First-principles data

[HSE06] triclinic SrVMoO6 [P1, No. 1]: electronic permittivity = 4.14, refractive index = 2.03, birefringence = 0.419, reflectance below the gap = 0.116, electronic polarisability = 14.9 Å³ per formula unit
[r2SCAN] triclinic Al17O21N3 [P1, No. 1] (remark: signs depend on the cell's orientation): piezoelectric strain coefficient (d31) = 0.0 pC/N, piezoelectric strain coefficient (d32) = 0.1 pC/N, piezoelectric strain coefficient (d33) = 0.0 pC/N, piezoelectric strain coefficient (d34) = 0.2 pC/N, piezoelectric strain coefficient (d35) = -1.6 pC/N, piezoelectric strain coefficient (d36) = 0.0 pC/N
[r²SCAN+rVV10] monoclinic HfZrS6 [Pm, No. 6]: vibrational free energy (50 K) = 43 meV/atom, vibrational free energy (100 K) = 41 meV/atom, vibrational free energy (200 K) = 27 meV/atom, vibrational free energy (298 K) = 4 meV/atom, vibrational free energy (600 K) = -108 meV/atom, vibrational free energy (1000 K) = -316 meV/atom
[r2SCAN] tetragonal YMnSi [P4/nmm, No. 129]: rms displacement along one axis at 0 K (Y) = 0.038 Å, rms displacement along one axis at 0 K (Mn) = 0.043 Å, rms displacement along one axis at 0 K (Si) = 0.050 Å
[r²SCAN and r²SCAN+rVV10] orthorhombic ZnCl2: electronic permittivity = 2.98, ionic permittivity = 2.21, refractive index = 1.73, birefringence = 0.021, reflectance below the gap = 0.071, electronic polarisability = 6.88 Å³ per formula unit; vs lab value: ZnCl2 (α, I-42d): refractive index 1.713 (at 589 nm, higher of two principal indices)
[r2SCAN] BaSr2Ge3O9 [P-1], at 300 K: lattice thermal conductivity within one 100 nm grain (a) = 1.2 W/(m K), lattice thermal conductivity within one 100 nm grain (b) = 1.2 W/(m K), lattice thermal conductivity within one 100 nm grain (c) = 1.3 W/(m K)
[r²SCAN with spin–orbit coupling] triclinic AgCu3In4Te8 [P1, No. 1], n-type carriers (remark: The undoped crystal's own electrons and holes change the coefficient by 10 μV/K or more up to 10¹⁸ per cm³ at 600 K and up to 10¹⁸ at 900 K, and the second set's often at heavier doping and lower temperature too. Those values hang on the gap, and on giving electrons and holes the same relaxation time. r2SCAN usually makes a gap too narrow. HSE06 gives these bands a gap of 0.75 eV): highest power factor over relaxation time (with a coefficient of at least 100 microvolt per K, 300 K) = 0.77 ×10¹⁰ W/(m K² s), highest power factor over relaxation time (with a coefficient of at least 100 microvolt per K, 600 K) = 11 ×10¹⁰ W/(m K² s)
[r²SCAN+U] monoclinic HfVO4 [P2/c, No. 13], for T = 600 K: lattice thermal conductivity = 4.3 W/(m K), isotopically pure lattice thermal conductivity = 4.3 W/(m K), lattice thermal conductivity in 100 nm grains = 3.4 W/(m K), lattice thermal diffusivity = 1.2 mm²/s, isochoric heat capacity = 3.69 MJ/(m³ K), heat capacity weighted anharmonic linewidth percent of frequency = 4.2